Relaxed structures from a DFT study of interstitial O near the interface of amorphous HfO2 on amorphous In2O3

They can include metastable forms and reference structures, such as a clean host or a free molecule. Learned potentials proposed many of the starting structures, and made any amorphous part.

A periodic cell (Hf40In52O159, charge -2), relaxed in r2SCAN:
251
Lattice="11 0 0 0 11 0 0 0 26.2338" pbc="T T T"
O 10.883 9.488 0.018
O 7.768 3.824 0.092
O 9.56 7.09 0.217
Hf 7.736 8.115 0.165
O 5.885 9.407 0.322
O 0.087 4.61 0.444
Hf 5.856 5.303 0.352
In 1.948 5.686 0.438
O 4.095 6.288 0.497
O 1.103 0.815 0.641
In 9.888 0.257 0.655
O 7.746 0.92 0.831
O 2.776 3.645 1.08
O 2.821 9.605 1.161
In 4.314 8.172 1.286
In 5.753 0.284 1.457
In 0.799 2.937 1.473
O 6.72 7.027 1.625
O 8.705 9.324 1.626
O 3.802 1.201 1.69
In 10.767 8.251 1.844
O 9.934 2.018 1.931
O 1.579 7.159 2.009
In 7.922 2.842 2.1
O 5.654 4.52 2.181
In 2.128 0.108 2.477
O 6.108 1.96 2.717
In 4.21 3.034 2.743
O 1.016 4.701 2.964
O 0.242 10.093 3.056
O 8.256 4.638 3.218
O 1.384 1.917 3.349
O 4.348 7.426 3.325
In 7.57 9.137 3.307
O 5.686 10.118 3.288
In 6.46 5.945 3.485
In 10.18 5.321 3.671
In 2.41 6.37 3.732
O 10.037 7.437 3.714
In 10.314 1.43 3.951
O 8.275 1.923 4.129
O 3.519 4.498 4.205
O 7.167 7.577 4.516
O 2.719 10.505 4.519
In 6.364 0.888 4.612
O 4.333 1.978 4.687
In 1.596 3.577 4.709
O 10.442 3.4 4.845
In 4.3 8.997 4.79
O 7.956 10.363 4.937
In 0.827 9.521 5.017
O 2.291 7.977 5.197
In 8.267 3.601 5.446
O 6.397 5.016 5.443
O 1.252 5.573 5.564
O 10.762 0.418 5.691
O 9.228 5.492 5.706
In 8.959 7.515 5.656
In 4.811 3.685 5.842
In 3.221 0.82 6.152
O 6.692 2.389 6.219
O 5.14 10.68 6.171
O 1.856 2.52 6.475
O 10.407 8.847 6.463
O 4.637 7.909 6.605
In 9.032 10.518 6.66
In 2.618 6.691 6.944
In 10.747 4.885 7.019
O 4.166 5.178 7.234
In 6.005 6.326 7.164
O 7.594 7.879 7.206
O 9.636 3.049 7.436
In 0.331 1.554 7.533
O 4.225 2.309 7.486
O 1.895 10.853 7.609
In 6.016 1.337 7.875
In 5.746 9.306 7.889
O 7.426 10.754 8.037
O 1.566 4.976 8.111
O 10.104 6.439 8.297
O 10.14 0.064 8.397
In 2.956 3.568 8.54
O 1.723 7.662 8.535
O 7.286 5.11 8.569
In 0.397 9.236 8.574
O 4.689 10.92 8.988
In 8.287 7.113 9.072
O 5.899 7.581 9.087
In 8.695 3.447 9.321
O 1.501 2.122 9.357
In 2.66 0.31 9.607
O 6.622 2.338 9.611
In 0.734 6.031 9.688
O 9.565 8.836 9.667
O 10.45 4.328 9.957
In 8.607 10.769 9.984
O 4.042 4.191 10.151
In 6.033 4.448 10.152
O 1.351 9.94 10.425
O 9.32 1.757 10.612
O 6.678 9.957 10.687
In 5.569 0.74 10.863
In 0.338 2.835 11.068
O 7.917 7.256 11.149
In 5.7 7.982 11.147
O 7.836 4.224 11.249
O 3.6 1.115 11.331
O 3.572 7.445 11.306
O 0.462 7.14 11.397
O 1.677 4.715 11.455
O 5.742 5.87 11.703
In 9.677 8.252 11.759
In 3.658 5.404 11.935
In 1.979 8.608 11.908
O 8.983 10.257 12.08
In 8.255 2.549 12.395
O 6.723 1.131 12.488
O 0.94 1.573 12.707
In 7.673 5.793 12.725
O 10.199 3.663 12.821
In 0.209 5.467 12.841
In 3.016 2.227 13.044
O 4.443 3.686 13.079
O 5.825 8.733 13.13
O 0.168 9.024 13.21
O 9.491 6.772 13.341
In 7.212 10.26 13.334
In 10.466 10.979 13.336
O 3.079 9.208 13.57
O 9.24 1.59 14.002
O 7.194 3.574 14.068
O 4.032 6.081 14.095
O 1.585 3.919 14.153
O 3.626 1.053 14.632
Hf 0.089 2.671 14.606
O 6.758 6.081 14.557
O 0.796 6.446 14.574
Hf 4.475 8.16 14.675
Hf 5.373 4.402 14.758
O 8.8 9.351 14.779
Hf 10.445 7.953 15.016
In 2.202 10.485 14.973
O 0.446 0.589 15.104
O 6.901 0.439 15.162
Hf 2.414 5.537 15.434
Hf 7.917 2.347 15.588
O 9.677 3.74 15.613
O 1.049 8.859 15.702
O 6.111 8.477 15.804
O 3.589 3.914 15.868
O 3.157 7.328 16.035
O 3.882 9.821 16.111
Hf 4.922 0.685 16.206
O 5.898 2.713 16.216
O 9.246 6.612 16.205
Hf 7.15 6.946 16.406
O 9.09 1.049 16.611
O 0.859 2.472 16.571
Hf 8.138 10.243 16.557
O 5.667 5.488 16.655
O 10.112 9.838 17.136
O 1.657 5.075 17.236
Hf 9.411 4.846 17.286
O 8.013 3.382 17.433
Hf 2.213 8.557 17.413
Hf 0.021 0.788 17.462
O 6.26 10.787 17.481
O 3.675 1.314 17.616
Hf 2.533 3.149 17.592
O 7.921 8.486 17.693
O 1.649 10.572 17.665
Hf 6.2 4.127 17.963
O 0.469 7.565 17.999
O 7.644 5.745 18.201
O 4.335 3.663 18.492
O 2.967 7.035 18.516
O 10.584 4.591 18.82
Hf 9.948 8.694 18.824
O 8.389 10.488 18.92
O 1.385 1.701 18.96
O 9.993 1.67 19.09
Hf 6.53 9.733 19.142
Hf 1.419 5.934 19.234
O 5.783 7.882 19.227
Hf 2.833 0.261 19.354
O 2.818 9.234 19.414
O 2.034 3.915 19.528
O 4.88 10.761 19.782
O 9 7.319 19.932
O 6.121 4.563 20.038
Hf 0.172 3.041 20.157
Hf 7.132 6.48 20.193
O 10.605 9.993 20.186
Hf 3.913 7.63 20.287
O 3.185 5.825 20.438
Hf 8.867 0.702 20.474
Hf 4.03 3.92 20.489
O 0.529 7.426 20.548
O 3.685 1.832 20.61
O 7.151 1.879 20.586
O 7.052 10.328 21.131
Hf 5.437 0.947 21.323
O 0.209 4.908 21.288
O 8.39 5.199 21.27
O 1.944 10.9 21.307
O 9.503 2.581 21.4
O 5.496 6.797 21.413
Hf 0.953 9.135 21.624
Hf 9.921 6.576 21.769
Hf 7.423 3.552 21.857
O 7.81 7.623 22.045
O 2.848 8.161 21.969
O 0.998 2.475 22.081
O 5.333 2.95 22.105
O 3.03 4.286 22.202
O 9.294 0.163 22.389
O 10.082 8.569 22.567
O 4.381 0.145 22.793
Hf 2.391 1.096 22.95
Hf 8.034 9.578 22.899
Hf 1.206 4.482 23.073
O 6.431 4.812 23.212
O 0.746 6.558 23.157
Hf 10.189 1.829 23.333
Hf 6.375 6.84 23.296
O 8.097 2.743 23.548
O 6.134 8.838 23.648
Hf 4.402 4.316 23.677
O 1.229 9.111 23.749
O 4.462 6.386 23.778
O 6.966 0.18 23.901
O 0.756 0.656 23.944
O 9.366 6.287 23.87
Hf 2.648 7.343 23.893
O 3.007 2.726 24.061
O 10.668 3.676 24.099
O 2.452 5.247 24.565
Hf 10.525 7.904 24.591
Hf 5.059 10.321 24.55
O 8.654 8.978 24.771
O 3.135 0.305 24.914
O 3.607 8.831 24.95
O 9.376 1.236 25.128
Hf 7.411 1.735 25.152
O 6.878 6.587 25.336
O 5.046 3.803 25.538
In 9.437 4.882 25.452
O 1.356 7.493 25.582
Hf 1.822 9.955 25.601
O 5.457 1.097 25.698
In 3.538 2.137 25.989

A periodic cell (Hf40In52O159, charge -2), relaxed in r2SCAN:
251
Lattice="11 0 0 0 11 0 0 0 26.2338" pbc="T T T"
O 7.728 3.743 0.039
Hf 7.686 8.139 0.204
O 9.509 7.179 0.262
O 5.769 9.419 0.326
Hf 5.75 5.386 0.367
O 10.967 4.614 0.464
In 1.849 5.688 0.453
O 4.007 6.339 0.493
In 9.79 0.254 0.608
O 1.028 0.867 0.561
O 7.683 0.92 0.746
O 2.702 3.68 1.015
O 2.72 9.698 1.062
In 4.144 8.229 1.288
In 5.693 0.312 1.421
In 0.738 2.934 1.434
O 3.748 1.263 1.622
O 6.684 7.022 1.626
O 8.654 9.389 1.632
In 10.75 8.306 1.85
O 9.88 1.996 1.887
O 1.59 7.236 1.997
In 7.893 2.855 2.074
O 5.595 4.557 2.171
In 2.081 0.152 2.427
O 6.072 1.989 2.658
In 4.162 3.062 2.715
O 1.017 4.77 2.937
O 0.212 10.144 3.08
O 8.23 4.655 3.184
O 1.353 1.955 3.301
O 4.288 7.489 3.3
In 7.544 9.179 3.326
O 5.672 10.166 3.268
In 6.47 5.949 3.48
In 10.152 5.327 3.636
In 2.372 6.416 3.749
O 10.01 7.439 3.68
In 10.28 1.396 3.909
O 8.249 1.934 4.079
O 3.486 4.525 4.193
O 2.724 10.539 4.45
O 7.16 7.594 4.504
In 6.357 0.921 4.559
O 4.329 2.019 4.643
O 10.406 3.393 4.739
In 1.548 3.612 4.694
In 4.285 9.027 4.781
O 7.962 10.393 4.946
In 0.857 9.598 5.067
O 2.28 8.01 5.23
O 6.401 5.037 5.431
In 8.305 3.597 5.451
O 1.238 5.583 5.598
In 8.97 7.523 5.624
O 10.74 0.454 5.689
O 9.265 5.498 5.72
In 4.799 3.722 5.818
In 3.223 0.871 6.085
O 5.156 10.712 6.11
O 6.69 2.419 6.157
O 1.84 2.561 6.454
O 10.413 8.85 6.459
O 4.665 7.917 6.572
In 9.041 10.519 6.678
In 2.615 6.691 6.974
In 10.751 4.933 7.115
O 4.178 5.191 7.249
In 6.026 6.332 7.159
O 7.632 7.887 7.192
O 4.235 2.321 7.446
O 9.637 3.065 7.411
In 0.349 1.558 7.543
O 1.925 10.866 7.474
In 6.042 1.326 7.774
In 5.796 9.311 7.808
O 7.457 10.752 8.056
O 1.584 5.001 8.178
O 10.179 0.042 8.407
O 10.127 6.472 8.404
In 2.965 3.564 8.533
O 7.28 5.132 8.565
O 1.714 7.633 8.561
In 0.363 9.172 8.589
O 4.771 10.91 8.9
In 8.275 7.127 9.096
O 5.931 7.63 9.059
In 8.713 3.409 9.345
O 1.547 2.094 9.355
In 2.727 0.271 9.469
O 6.655 2.371 9.489
In 0.75 6.023 9.819
O 9.573 8.834 9.759
O 10.509 4.245 9.902
In 6.032 4.442 10.137
In 8.705 10.754 10.073
O 4.044 4.059 10.209
O 1.466 9.898 10.27
O 9.331 1.724 10.648
In 5.667 0.84 10.72
O 6.735 10.04 10.806
In 0.421 2.864 11.142
O 7.842 7.24 11.139
O 3.594 7.364 11.118
In 5.695 7.933 11.12
O 3.694 0.935 11.231
O 7.825 4.195 11.239
O 1.622 4.793 11.539
O 0.466 7.2 11.536
O 5.705 5.815 11.715
In 2.093 8.609 11.797
In 9.62 8.16 11.868
In 3.626 5.366 11.954
O 8.989 10.125 12.263
O 6.68 1.304 12.451
In 8.352 2.586 12.45
O 1.177 1.778 12.805
In 7.572 5.747 12.791
In 3.227 2.042 12.907
O 10.237 3.63 12.855
O 4.459 3.624 13.11
In 0.175 5.518 13.091
O 5.986 8.609 13.113
O 0.75 9.526 13.143
In 7.043 10.357 13.124
O 9.388 6.611 13.266
O 3.333 8.804 13.539
In 10.22 10.643 13.886
O 9.315 1.53 14.031
O 3.872 5.997 14.066
O 7.268 3.654 14.159
O 1.423 4.16 14.343
O 3.701 0.812 14.476
Hf 0.213 2.592 14.604
O 6.381 6.195 14.558
In 2.215 10.211 14.587
Hf 4.756 7.917 14.664
Hf 5.346 4.305 14.812
O 0.676 6.557 14.916
O 9.185 9.183 15.005
O 6.988 0.27 15.09
O 0.598 0.496 15.246
Hf 2.409 5.604 15.515
Hf 8.005 2.21 15.616
O 9.713 3.51 15.698
O 3.566 3.88 15.896
O 8.992 6.155 15.948
O 6.385 8.489 15.872
Hf 10.464 7.829 15.989
O 1.294 8.796 15.984
O 4.021 9.734 15.976
Hf 4.939 0.625 16.107
O 5.924 2.567 16.158
O 3.559 7.173 16.28
Hf 7.16 6.787 16.495
O 9.134 0.818 16.606
O 0.951 2.443 16.596
Hf 8.107 10.043 16.637
O 5.736 5.253 16.736
Hf 9.403 4.705 17.304
Hf 2.764 8.771 17.326
O 10.289 9.72 17.316
O 1.827 5.108 17.385
O 8.439 8.148 17.42
O 6.235 10.713 17.442
Hf 0.184 0.645 17.46
O 3.612 1.184 17.469
O 8.035 3.179 17.503
Hf 2.58 3.123 17.594
O 10.808 6.957 17.852
Hf 6.258 3.93 18.057
O 1.705 10.378 18.114
O 7.681 5.577 18.295
O 4.423 3.3 18.584
O 10.639 4.386 18.794
O 2.251 7.619 18.872
O 8.214 10.207 18.916
O 1.494 1.685 18.951
Hf 9.925 8.551 18.982
O 10.07 1.475 19.058
O 5.971 7.801 19.109
O 3.984 9.407 19.102
Hf 1.286 5.851 19.226
Hf 6.168 9.84 19.224
Hf 3.003 0.356 19.442
O 2.055 3.875 19.61
O 5.072 0.436 19.8
O 3.48 5.769 19.759
O 8.832 7.323 20.044
Hf 0.199 2.934 20.117
O 6.104 4.493 20.113
Hf 7.046 6.442 20.224
Hf 3.897 7.613 20.247
Hf 8.876 0.562 20.403
O 10.424 9.999 20.351
Hf 4.013 3.871 20.485
O 0.279 7.509 20.478
O 7.221 1.85 20.69
O 3.481 1.858 20.995
O 0.246 4.945 21.197
O 6.927 10.239 21.158
O 1.962 10.718 21.179
O 8.423 5.156 21.27
O 9.551 2.504 21.354
O 5.399 6.892 21.424
Hf 5.58 0.966 21.642
Hf 0.804 9.117 21.674
Hf 9.841 6.55 21.81
O 2.7 8.023 21.833
Hf 7.447 3.552 21.856
O 1.01 2.493 22.039
O 3.092 4.692 22.091
O 7.742 7.585 22.139
O 5.354 2.947 22.22
O 9.183 0.166 22.388
O 9.964 8.554 22.638
O 4.237 10.931 22.728
Hf 2.439 1.103 22.795
Hf 7.978 9.564 22.896
Hf 1.236 4.466 22.999
O 6.392 4.899 23.149
O 0.679 6.547 23.098
Hf 10.189 1.805 23.27
Hf 6.29 6.898 23.357
O 6.736 0.408 23.613
O 8.165 2.885 23.584
Hf 4.386 4.391 23.643
O 6.121 8.909 23.723
O 1.15 9.067 23.744
O 0.749 0.59 23.794
O 2.976 2.804 23.881
O 9.328 6.261 23.93
O 4.4 6.459 23.853
Hf 2.538 7.328 23.882
O 10.725 3.643 24.063
O 2.392 5.248 24.55
Hf 4.962 10.345 24.553
Hf 10.434 7.896 24.65
O 8.57 9.048 24.809
O 3.091 0.435 24.857
O 3.477 8.905 24.881
O 9.302 1.179 25.035
Hf 7.369 1.796 25.108
In 9.39 4.745 25.358
O 6.835 6.609 25.351
O 4.996 3.863 25.511
Hf 1.73 10.096 25.495
O 1.256 7.419 25.56
O 5.423 1.124 25.652
In 3.504 2.233 25.903
O 10.852 9.522 26.231

A periodic cell (Hf40In52O159, charge -2), relaxed in r2SCAN:
251
Lattice="11 0 0 0 11 0 0 0 26.2338" pbc="T T T"
O 10.892 9.526 0.056
Hf 5.479 5.478 0.25
Hf 7.724 8.236 0.244
O 9.531 7.176 0.296
O 5.882 9.537 0.262
O 0.004 4.623 0.418
In 9.855 0.272 0.647
O 1.119 0.846 0.591
In 1.796 5.762 0.651
O 3.878 6.533 0.651
O 7.738 0.919 0.809
O 2.729 3.716 1.029
O 2.858 9.667 1.206
In 5.729 0.396 1.412
In 0.771 2.953 1.438
O 3.777 1.299 1.632
In 4.446 8.352 1.552
O 8.706 9.406 1.695
O 6.558 7.444 1.833
O 9.926 2.024 1.891
In 7.936 2.905 2.047
In 10.695 8.363 1.954
O 5.587 4.697 2.068
O 1.46 7.276 2.184
In 2.15 0.169 2.496
O 6.09 2.088 2.656
In 4.191 3.136 2.684
O 1.009 4.757 2.889
O 8.248 4.74 3.085
O 0.23 10.194 3.106
O 5.613 10.156 3.19
O 1.367 1.961 3.307
In 7.459 9.1 3.326
In 6.488 5.98 3.47
O 4.288 7.513 3.516
In 10.168 5.353 3.651
O 9.927 7.457 3.747
In 2.389 6.472 3.843
In 10.29 1.425 3.909
O 8.254 1.984 4.067
O 3.497 4.567 4.172
In 6.328 0.944 4.54
O 2.706 10.538 4.514
O 4.287 2.053 4.607
O 7.114 7.58 4.631
O 10.431 3.424 4.749
In 1.584 3.618 4.659
O 7.914 10.422 4.869
In 4.297 9.065 4.978
In 0.839 9.597 5.08
O 6.407 5.009 5.399
O 2.284 8.049 5.367
In 8.276 3.58 5.471
O 1.231 5.596 5.55
O 10.714 0.444 5.673
O 9.227 5.465 5.715
In 8.95 7.491 5.701
In 4.796 3.717 5.803
In 3.199 0.886 6.11
O 5.123 10.804 6.091
O 6.664 2.396 6.174
O 1.804 2.533 6.419
O 10.385 8.857 6.457
In 8.995 10.518 6.602
O 4.683 8.007 6.788
In 10.755 4.835 7.034
In 2.631 6.704 7.023
In 6.029 6.331 7.126
O 4.187 5.211 7.199
O 9.611 2.977 7.34
O 7.618 7.856 7.29
O 4.206 2.343 7.438
In 0.327 1.51 7.506
O 1.87 10.832 7.552
In 5.963 1.273 7.773
O 7.425 10.746 7.984
O 1.61 4.971 8.081
In 5.851 9.212 8.206
O 10.163 6.44 8.264
O 10.135 0 8.366
O 7.337 5 8.5
In 2.977 3.557 8.562
O 1.743 7.649 8.625
In 0.357 9.168 8.559
O 4.63 10.898 8.921
In 8.321 6.96 9.09
In 8.656 3.301 9.244
O 5.943 7.306 9.162
O 1.524 2.086 9.301
O 6.598 2.259 9.532
In 2.623 0.257 9.585
O 10.459 4.216 9.744
In 0.749 5.963 9.694
O 9.563 8.739 9.667
In 8.607 10.669 9.924
In 6.067 4.445 10.117
O 4.083 4.165 10.16
O 6.602 9.778 10.362
O 1.319 9.897 10.445
O 9.324 1.642 10.558
In 5.578 0.644 10.774
In 0.333 2.812 10.979
O 7.87 4.116 11.174
O 7.971 7.09 11.177
In 5.777 7.829 11.204
O 3.627 1.07 11.284
O 3.634 7.358 11.318
O 1.698 4.659 11.36
O 0.502 7.044 11.419
In 9.702 8.109 11.746
O 5.796 5.753 11.793
In 2.02 8.516 11.87
In 3.684 5.34 11.981
O 8.948 10.102 12.014
In 8.274 2.446 12.335
O 6.777 0.971 12.366
O 0.952 1.474 12.523
O 10.232 3.582 12.712
In 7.766 5.597 12.768
In 0.342 5.332 12.904
In 3.039 2.212 12.97
In 10.559 10.935 13.033
O 4.475 3.671 13.117
O 5.908 8.765 13.088
O 0.173 8.942 13.181
O 9.572 6.636 13.372
In 7.321 10.236 13.42
O 3.095 9.119 13.541
O 9.258 1.44 13.899
O 7.239 3.57 13.976
O 1.667 3.691 13.964
O 4.028 6.091 14.188
Hf 0.203 2.47 14.497
O 0.943 6.447 14.543
O 3.604 1.113 14.619
O 6.819 6.046 14.574
Hf 4.605 8.195 14.663
Hf 5.386 4.443 14.768
O 8.806 9.261 14.822
O 0.469 0.377 14.87
Hf 10.484 7.937 14.927
In 2.264 10.408 14.946
O 6.92 0.456 15.149
O 9.754 3.558 15.372
Hf 7.991 2.382 15.535
Hf 2.447 5.708 15.715
O 6.264 8.457 15.812
O 1.071 8.754 15.795
O 4.081 9.914 15.904
O 3.528 4.01 15.973
Hf 4.949 0.753 16.142
O 3.397 7.497 16.134
O 5.96 2.769 16.183
O 9.375 6.574 16.229
Hf 7.247 6.882 16.442
O 0.985 2.087 16.477
O 9.099 1.038 16.601
O 0.937 4.536 16.624
O 5.673 5.489 16.64
Hf 8.114 10.228 16.554
Hf 9.969 4.766 16.966
O 8.158 3.643 17.238
O 10.085 9.809 17.173
Hf 10.996 0.692 17.522
Hf 2.511 3.085 17.525
Hf 2.142 8.357 17.488
O 6.244 10.812 17.467
O 3.624 1.28 17.582
O 2.23 6.269 17.737
O 7.885 8.5 17.789
O 1.62 10.409 17.813
Hf 6.3 4.178 17.964
O 7.426 5.912 18.314
O 0.381 7.658 18.35
O 4.385 3.607 18.459
O 10.567 4.649 18.895
Hf 9.785 8.765 18.91
O 8.359 10.549 18.922
O 1.402 1.663 18.992
O 10 1.673 19.08
Hf 6.498 9.79 19.153
Hf 2.832 0.172 19.311
O 3.084 8.916 19.275
O 2.024 3.986 19.428
Hf 1.18 5.996 19.475
O 5.819 7.971 19.549
O 4.844 10.824 19.777
O 3.244 6.07 20.044
O 9.069 7.261 20.031
Hf 0.183 3.047 20.129
O 6.115 4.559 20.075
Hf 7.137 6.481 20.249
O 10.486 10.005 20.327
Hf 4.005 3.971 20.4
Hf 8.846 0.736 20.497
O 3.613 1.875 20.648
O 7.134 1.926 20.578
Hf 4.041 7.685 20.67
O 0.602 7.464 20.873
O 7.022 10.392 21.131
O 2.013 10.778 21.226
Hf 5.412 1.013 21.308
O 0.256 4.97 21.3
O 9.529 2.591 21.374
O 8.368 5.221 21.404
O 5.494 6.62 21.647
Hf 0.847 9.194 21.824
Hf 7.381 3.572 21.878
Hf 9.867 6.601 21.922
O 1.051 2.536 22.007
O 5.279 3.015 22.086
O 3.07 4.657 22.093
O 7.781 7.697 22.056
O 2.845 8.129 22.203
O 9.241 0.195 22.406
O 10.016 8.601 22.714
O 4.385 0.157 22.756
Hf 2.43 1.131 22.825
Hf 7.985 9.625 22.937
Hf 1.248 4.491 23.113
Hf 10.188 1.836 23.297
O 6.468 4.762 23.354
O 0.534 6.473 23.407
O 8.102 2.69 23.494
Hf 6.583 6.79 23.46
Hf 4.402 4.396 23.617
O 0.758 0.595 23.711
O 6.112 8.802 23.68
O 6.932 0.18 23.895
O 2.932 2.827 23.912
O 9.052 6.352 23.937
O 1.183 9.053 23.896
O 10.646 3.694 24.05
O 4.619 6.391 24.143
Hf 2.674 7.331 24.118
O 2.471 5.269 24.591
Hf 5.062 10.342 24.558
Hf 10.483 7.923 24.735
O 3.098 0.384 24.85
O 8.602 9.047 24.842
O 3.588 8.908 24.994
O 9.407 1.224 25.09
Hf 7.429 1.765 25.158
In 9.369 4.846 25.404
O 4.913 3.859 25.525
O 5.435 1.19 25.637
O 6.878 6.613 25.565
O 1.333 7.483 25.713
Hf 1.848 10.017 25.671
In 3.481 2.206 25.91
O 7.825 3.663 26.223

A periodic cell (Hf40In52O159, charge -2), relaxed in r2SCAN:
251
Lattice="11 0 0 0 11 0 0 0 26.2338" pbc="T T T"
O 10.91 9.534 0.025
Hf 7.725 8.234 0.204
O 5.871 9.543 0.215
Hf 5.469 5.586 0.265
O 9.531 7.224 0.281
O 10.981 4.619 0.401
In 9.851 0.27 0.617
O 1.092 0.872 0.567
O 3.836 6.592 0.622
O 7.743 0.911 0.74
In 1.768 5.773 0.661
O 2.713 3.741 0.997
O 2.834 9.708 1.131
In 5.737 0.413 1.366
In 0.763 2.954 1.416
O 3.782 1.329 1.584
In 4.416 8.405 1.557
O 6.5 7.38 1.734
O 8.684 9.413 1.671
O 9.915 2.017 1.874
In 10.685 8.387 1.941
In 7.941 2.909 2.024
O 5.558 4.716 2.052
O 1.456 7.309 2.168
In 2.141 0.179 2.46
O 6.096 2.092 2.62
In 4.188 3.151 2.665
O 0.998 4.784 2.875
O 8.239 4.762 3.023
O 0.213 10.217 3.109
O 5.616 10.152 3.119
O 1.365 1.975 3.287
In 7.468 9.132 3.314
In 6.485 5.979 3.454
O 4.266 7.54 3.504
In 10.144 5.362 3.631
O 9.906 7.469 3.73
In 2.368 6.492 3.839
In 10.282 1.422 3.895
O 8.245 2.003 4.056
O 3.48 4.578 4.161
In 6.323 0.958 4.524
O 2.701 10.546 4.477
O 4.295 2.07 4.58
O 7.101 7.598 4.586
O 10.418 3.429 4.726
In 1.567 3.63 4.652
O 7.912 10.438 4.867
In 4.281 9.062 4.992
In 0.838 9.63 5.105
O 6.407 5.018 5.396
O 2.271 8.061 5.372
In 8.283 3.569 5.498
O 1.222 5.604 5.554
O 10.692 0.466 5.68
O 9.218 5.474 5.697
In 8.921 7.503 5.692
In 4.792 3.727 5.793
O 5.118 10.808 6.039
In 3.2 0.898 6.076
O 6.66 2.395 6.177
O 1.795 2.545 6.42
O 10.36 8.862 6.458
In 8.986 10.532 6.619
O 4.68 8.004 6.798
In 10.737 4.864 7.037
In 2.616 6.697 7.026
O 4.167 5.205 7.197
In 6.011 6.314 7.158
O 7.603 7.83 7.3
O 4.205 2.34 7.416
O 9.606 3.003 7.361
In 0.323 1.511 7.525
O 1.873 10.84 7.488
In 5.964 1.279 7.788
O 7.425 10.753 7.991
O 1.579 4.951 8.097
In 5.872 9.207 8.216
O 10.107 6.409 8.321
O 10.133 10.998 8.394
In 2.936 3.516 8.543
O 7.305 4.984 8.544
O 1.678 7.611 8.602
In 0.305 9.135 8.594
O 4.65 10.889 8.892
In 8.276 6.968 9.155
O 5.928 7.302 9.178
O 1.508 2.044 9.337
In 8.656 3.325 9.293
In 2.634 0.201 9.527
O 6.593 2.237 9.569
In 0.725 5.934 9.724
O 9.522 8.752 9.724
O 10.462 4.179 9.823
In 8.609 10.684 10
O 4.045 4.083 10.157
In 6.035 4.389 10.153
O 1.37 9.83 10.388
O 6.606 9.764 10.362
O 9.297 1.66 10.611
In 5.594 0.593 10.806
In 0.317 2.766 11.069
O 7.83 4.137 11.243
O 7.907 7.126 11.238
O 3.523 7.256 11.208
In 5.656 7.795 11.21
O 3.618 0.923 11.273
O 1.631 4.634 11.43
O 0.396 7.038 11.427
O 5.718 5.711 11.8
In 9.65 8.177 11.831
In 2 8.474 11.886
In 3.616 5.267 11.959
O 8.879 10.139 12.133
O 6.747 0.938 12.447
In 8.211 2.455 12.374
O 0.972 1.557 12.722
O 10.183 3.616 12.783
In 3.056 2.057 12.938
In 0.183 5.41 12.886
In 7.632 5.695 12.862
O 4.391 3.567 13.106
O 5.691 8.733 13.055
O 0.275 9.012 13.172
O 9.445 6.732 13.46
In 7.188 10.095 13.531
In 10.357 10.863 13.49
O 3.118 8.847 13.618
O 9.259 1.606 13.986
O 7.224 3.705 14.083
O 1.514 3.955 14.173
O 3.967 5.962 14.154
O 3.674 0.898 14.525
O 0.851 6.474 14.533
Hf 0.118 2.624 14.598
O 6.478 6.312 14.58
In 2.235 10.315 14.735
Hf 5.324 4.392 14.787
Hf 4.674 7.999 14.835
O 9.225 9.562 14.822
O 0.577 0.555 15.114
Hf 10.516 7.924 15.07
O 6.982 0.528 15.17
O 6.877 8.848 15.342
Hf 2.361 5.46 15.457
Hf 7.974 2.342 15.591
O 9.717 3.783 15.597
O 1.073 8.887 15.828
O 3.573 3.831 15.906
Hf 4.938 0.686 16.143
O 3.051 7.205 16.088
O 3.838 9.758 16.06
O 5.933 2.623 16.234
O 9.438 6.707 16.391
O 9.212 1.043 16.53
Hf 6.991 7.087 16.535
O 0.904 2.477 16.58
O 5.798 5.237 16.634
Hf 8.157 10.222 16.567
O 5.267 7.756 16.871
Hf 9.416 4.861 17.272
Hf 2.469 8.612 17.346
O 10.119 9.83 17.327
Hf 0.105 0.734 17.425
O 1.741 5.078 17.363
O 6.124 10.619 17.35
O 8.092 3.314 17.462
O 3.678 1.228 17.586
Hf 2.575 3.127 17.623
O 7.93 8.515 17.854
O 1.65 10.444 17.905
Hf 6.28 3.998 17.999
O 7.642 5.71 18.237
O 0.816 7.542 18.169
O 4.413 3.484 18.555
O 10.613 4.515 18.789
O 8.176 10.805 18.767
Hf 10.119 8.545 18.857
O 1.522 1.702 18.959
O 10.125 1.579 19.061
Hf 6.505 9.762 19.086
O 3.297 9.049 19.243
Hf 1.267 5.853 19.343
Hf 2.95 0.204 19.365
O 2.133 3.92 19.633
O 3.228 6.228 19.627
O 5.923 7.915 19.609
O 9.126 7.14 19.92
O 4.982 10.911 19.854
Hf 0.245 2.973 20.117
O 6.165 4.514 20.092
Hf 7.189 6.427 20.212
O 10.41 9.908 20.268
Hf 8.903 0.673 20.4
Hf 4.093 3.754 20.51
O 7.191 1.883 20.644
O 0.533 7.5 20.642
Hf 4.072 7.651 20.58
O 3.647 1.786 20.83
O 7.136 10.285 21.081
O 0.314 4.974 21.187
O 1.932 10.771 21.196
O 9.585 2.55 21.332
O 8.433 5.181 21.377
Hf 5.621 0.846 21.532
O 5.489 6.579 21.623
Hf 9.922 6.569 21.846
Hf 0.858 9.146 21.765
Hf 7.447 3.541 21.871
O 1.088 2.51 21.992
O 3.192 4.769 22.006
O 7.824 7.645 21.992
O 2.803 8.064 22.093
O 5.366 2.933 22.171
O 9.314 0.165 22.368
O 10.03 8.562 22.662
O 4.269 10.949 22.714
Hf 2.489 1.106 22.801
Hf 8.046 9.599 22.854
Hf 1.324 4.484 23.027
Hf 10.244 1.808 23.257
O 6.51 4.777 23.327
O 0.627 6.487 23.25
Hf 6.575 6.803 23.408
O 6.793 0.342 23.537
O 8.237 2.776 23.514
Hf 4.457 4.432 23.617
O 6.182 8.834 23.656
O 0.826 0.607 23.777
O 2.995 2.854 23.824
O 1.179 9.05 23.846
O 9.158 6.335 23.915
O 10.754 3.684 24.001
O 4.636 6.438 24.13
Hf 2.656 7.329 24.057
O 2.511 5.263 24.512
Hf 5.055 10.331 24.529
Hf 10.481 7.912 24.706
O 8.605 9.077 24.802
O 3.151 0.456 24.858
O 3.55 8.948 24.912
O 9.393 1.138 25.013
Hf 7.461 1.781 25.096
In 9.4 4.77 25.309
O 4.94 3.928 25.536
O 6.912 6.61 25.5
O 5.491 1.186 25.569
O 1.295 7.407 25.639
Hf 1.826 10.103 25.579
In 3.528 2.274 25.874
O 7.876 3.594 26.17
